Simulation summary

tetragonal AlAg₉Ru₁₀Zr₅Sc₁₀ in I4 by r2SCAN meta-GGA => mean atomic volume 17.5 Å^3/atom
rhombohedral Tl₄Lu₅B₈ in R3̄m by r²SCAN+rVV10 => mean atomic volume 15.6 Å^3/atom
trigonal Sn₂Hf₄N₃ in P3̄m1 by r2SCAN meta-GGA => mean atomic volume 15.3 Å^3/atom
trigonal Sc₃C₂Br in P3̄m1 by r2SCAN meta-GGA => mean atomic volume 15.8 Å^3/atom
SrPt4P6 in C2/m by r2SCAN meta-GGA => mean atomic volume 17.7 Å^3/atom
CdI2-type zirconium ditelluride by r²SCAN+D4 => mean atomic volume 31.5 Å^3/atom
rhombohedral Al₃O₇P in R3m by r2SCAN meta-GGA => mean atomic volume 10.1 Å^3/atom
tetragonal SnMgY in I4/mmm by r2SCAN meta-GGA => mean atomic volume 25.6 Å^3/atom
monoclinic Bi₃Ca₂Ba₆AsSe₂ in C2 by r2SCAN meta-GGA => mean atomic volume 38.5 Å^3/atom
Ag2GeTeS2 in Imm2 by r²SCAN+rVV10 => mean atomic volume 24.8 Å^3/atom
LiZnBe3AsTe3 in P3m1 by r2SCAN meta-GGA => mean atomic volume 21.5 Å^3/atom
CoMnTe2 in P-3m1 by r2SCAN meta-GGA => mean atomic volume 21.4 Å^3/atom
MgSnP2 in I-42d by r²SCAN+rVV10 => mean atomic volume 24.8 Å^3/atom
monoclinic ReNb₇Ta₇RhO₄₀ in Cm by r²SCANh => mean atomic volume 17.7 Å^3/atom
AgRe8Te8Se8Cl31 in P1 by HSE06+D3 => mean atomic volume 26.2 Å^3/atom
tetragonal Fe₃VB₄ in P4̄m2 by r2SCAN meta-GGA => mean atomic volume 8.3 Å^3/atom